When KGe3As3 in No. 62 (temperature: 30) is calculated with r2SCAN+rVV10, the c-axis κ_lat at 30 K from first-principles Boltzmann transport (r²SCAN) is 6.77 W m⁻¹ K⁻¹.